| formula | space group | system | method | remark | result |
|---|---|---|---|---|---|
| ordered In0.6Ga0.2Al0.2Sb | Cm | +3% biaxial strain in the (100) plane, other dimensions held | GGA-PBE | - | energy relative to the unstrained cell 16.54 meV/atom; mean in-plane stress, positive in tension 2.488 GPa |
| cubic LaTiO3 | Pm-3m | -1.2% biaxial strain in the (001) plane | PET-MAD-S 1.6 (machine-learned potential) | - | energy relative to the unstrained cell 4.147 meV/atom; mean in-plane stress, positive in tension -4.651 GPa |
| ordered Sn0.75Ge0.25O2 | Immm | +1.5% uniaxial strain along [010] | PET-MAD-S 1.6 (machine-learned potential) | - | energy relative to the unstrained cell 2.693 meV/atom; uniaxial stress, positive in tension 4.916 GPa |
| ordered Sc0.8In0.2N | C2/m | -1.6% biaxial strain in the (001) plane | PET-MAD-S 1.6 (machine-learned potential) | - | energy relative to the unstrained cell 8.041 meV/atom; mean in-plane stress, positive in tension -7.227 GPa |
| ordered PbS0.25Se0.25Te0.5 | C2/m | -0.75% uniaxial strain along [100] | GFN1-xTB (tight binding) | - | energy relative to the unstrained cell 0.235 meV/atom; uniaxial stress, positive in tension -0.364 GPa |
| GaInO3 | R3c | -3% biaxial strain in the (11-20) plane | GGA-PBE | - | energy relative to the unstrained cell 18.55 meV/atom; mean in-plane stress, positive in tension -8.729 GPa |
| ordered PbZr0.5Ti0.5O3 | Pmm2 | -1% uniaxial strain along [001] | GGA-PBE | - | energy relative to the unstrained cell 0.185 meV/atom; uniaxial stress, positive in tension -0.219 GPa |
| MoTe4Ti | P-3m1 | -2% biaxial strain in the (0001) plane | rev-vdW-DF2 | doubtful | energy relative to the unstrained cell 7.144 meV/atom |
| ordered In0.5Ga0.5N | P3m1 | +1.5% uniaxial strain along [1-100] | PET-MAD-S 1.6 (machine-learned potential) | - | energy relative to the unstrained cell 1.733 meV/atom; uniaxial stress, positive in tension 2.876 GPa |
| Al3Cu2Ir | Cmmm | +3.6% biaxial strain in the (001) plane, other dimensions held | PET-OMAD-S (machine-learned potential) | - | energy relative to the unstrained cell 30.48 meV/atom; mean in-plane stress, positive in tension 9.442 GPa |
| W3Ag | P2/m | +0.5% biaxial strain in the (001) plane | MACE-MPA-0 (machine-learned potential) | - | energy relative to the unstrained cell 0.894 meV/atom; mean in-plane stress, positive in tension 1.765 GPa |
| Cu2FeSiTe4 | Fmm2 | +1.6% biaxial strain in the (001) plane | SevenNet-0 (machine-learned potential) | - | energy relative to the unstrained cell 1.645 meV/atom; mean in-plane stress, positive in tension 0.648 GPa |
| Sn2STe | Pm | +1.5% biaxial strain in the (010) plane | GGA-PBE | - | energy relative to the unstrained cell 1.773 meV/atom; mean in-plane stress, positive in tension 0.524 GPa |
| FeCoPtNi | Pmmm | -0.75% uniaxial strain along [010] | MACE-MPA-0 (machine-learned potential) | - | energy relative to the unstrained cell 0.366 meV/atom; uniaxial stress, positive in tension -1.255 GPa |
| Co2FeNi | C2/m | +3% uniaxial strain along [010] | PET-OMat-S (machine-learned potential) | - | energy relative to the unstrained cell 5.259 meV/atom; uniaxial stress, positive in tension 4.656 GPa |
| ordered Si0.5Sn0.5 | Pmma | -1% uniaxial strain along [010] | LDA | - | energy relative to the unstrained cell 0.848 meV/atom; uniaxial stress, positive in tension -1.029 GPa |
| ClCs | Pm-3m | -3% biaxial strain in the (110) plane | PET-OMAD-S (machine-learned potential) | - | energy relative to the unstrained cell 7.607 meV/atom; mean in-plane stress, positive in tension -1.321 GPa |
| ordered TiSi0.5Ge0.5 | Pmmm | -0.75% biaxial strain in the (001) plane | GGA-PBEsol | doubtful | energy relative to the unstrained cell 1.765 meV/atom |
| SiGe | Ama2 | +1.6% uniaxial strain along [100] | LDA | - | energy relative to the unstrained cell 2.361 meV/atom; uniaxial stress, positive in tension 2.259 GPa |
| 2H-Se2W | - | -2.25% biaxial strain in the (0001) plane, other dimensions held | PET-MAD-S 1.6+D3(BJ) (machine-learned potential) | - | energy relative to the unstrained cell 15.47 meV/atom; mean in-plane stress, positive in tension -5.528 GPa |
| InAl3Sb4 | Pmm2 | -2.25% biaxial strain in the (100) plane | PBE+D3(BJ) | - | energy relative to the unstrained cell 10.16 meV/atom; mean in-plane stress, positive in tension -2.377 GPa |
| ordered Zn2Ge0.5Si0.5O4 | I-4 | +3% uniaxial strain along [100] | MACE-MPA-0+D3(BJ) (machine-learned potential) | - | energy relative to the unstrained cell 2.130 meV/atom; uniaxial stress, positive in tension 1.984 GPa |
| InNaS2 | R-3m | +1.2% biaxial strain in the (0001) plane | PET-OMat-S+D3(BJ) (machine-learned potential) | - | energy relative to the unstrained cell 2.240 meV/atom; mean in-plane stress, positive in tension 1.438 GPa |
| ordered Hf0.5Ti0.5Si2 | Amm2 | -3.6% biaxial strain in the (010) plane | MACE-MPA-0 (machine-learned potential) | - | energy relative to the unstrained cell 38.51 meV/atom; mean in-plane stress, positive in tension -11.27 GPa |
| ordered Sn0.75Si0.25C | P-43m | -1.2% biaxial strain in the (001) plane | optB86b-vdW | - | energy relative to the unstrained cell 3.398 meV/atom; mean in-plane stress, positive in tension -3.104 GPa |
| β-InSe | - | +1.6% biaxial strain in the (0001) plane | r²SCAN+D4 | - | energy relative to the unstrained cell 3.877 meV/atom; mean in-plane stress, positive in tension 1.264 GPa |
| O5RuW | Amm2 | -1.5% biaxial strain in the (100) plane | r²SCAN | doubtful: it includes the strain energy of another functional's geometry | energy relative to the unstrained cell 14.49 meV/atom |
| V2NbN3 | P-6 | +2.25% biaxial strain in the (0001) plane | r²SCAN | - | energy relative to the unstrained cell 20.81 meV/atom; mean in-plane stress, positive in tension 14.52 GPa |
| CoFe7 | Im-3m | +2% biaxial strain in the (001) plane | SevenNet-l3i5 (machine-learned potential) | - | energy relative to the unstrained cell 4.687 meV/atom; mean in-plane stress, positive in tension 3.307 GPa |
| PdPtSi2 | Pmc21 | +1.2% biaxial strain in the (010) plane | MACE-MPA-0 (machine-learned potential) | - | energy relative to the unstrained cell 2.866 meV/atom; mean in-plane stress, positive in tension 2.506 GPa |
| AuCuSn2 | Pnnm | -1.5% biaxial strain in the (100) plane | PET-OMat-S (machine-learned potential) | - | energy relative to the unstrained cell 3.772 meV/atom; mean in-plane stress, positive in tension -1.960 GPa |
| NbP | I41md | +1% biaxial strain in the (001) plane | GGA-PBE | - | energy relative to the unstrained cell 3.533 meV/atom; mean in-plane stress, positive in tension 3.593 GPa |